First-principles data

LDA run on SrMg6Al2 (space group #123), ε_biax = -0.75% in the (001) plane finished: theoretical bandgap energy = 0.00 eV
PBEsol run on Hf2N2Se (space group #194), ε_biax = +1.6% in the (0001) plane finished: theoretical bandgap energy = 0.61 eV
PBEsol+DMFT run on CoAu3Cu (space group #15) (remark: not the ground state) finished: theoretical bandgap energy = 0.00 eV
LAK run on Nb3CoNi2Si3 (space group #156), +1% biaxial strain in (0001), no Poisson relaxation finished: theoretical bandgap energy = 0.00 eV
HSE06+D3(BJ) run on C26H26F2N2S3 (space group #2) finished: theoretical bandgap energy = 1.61 eV
HSEsol run on SiGe4C3 (space group I-42m) finished: theoretical bandgap energy = 1.00 eV
rVV10 run on C7H4BrNO (space group #4), at p = 1 GPa finished: theoretical bandgap energy = 2.42 eV
PBEsol run on TiSi4C5 (space group R3m), +1% uniaxial strain along [1-100] finished: theoretical bandgap energy = 1.07 eV
r²SCAN+SOC run on Sc2Pb3Ge (space group #6) finished: theoretical bandgap energy = 0.00 eV
HISS run on K2Li2MoO4 (space group #12) finished: theoretical bandgap energy = 2.36 eV
HSE06 run on Mg2Pd6B (space group Fm-3m) finished: theoretical bandgap energy = 0.00 eV
HSE06 run on V2CrMn (space group #123) finished: theoretical bandgap energy = 0.00 eV
optPBE-vdW run on Au2InBS4 (space group #82), cell parameters taken from Ag2InBS4 finished: theoretical bandgap energy = 0.00 eV
WC run on MgHg2ZnSe4 (space group #160) finished: theoretical bandgap energy = 0.22 eV
r2SCAN run on ScCrO4 (space group #141), input cell in Fddd, No. 70 finished: theoretical bandgap energy = 0.00 eV
HSE06 run on NaCN (space group R3m) finished: theoretical bandgap energy = 6.96 eV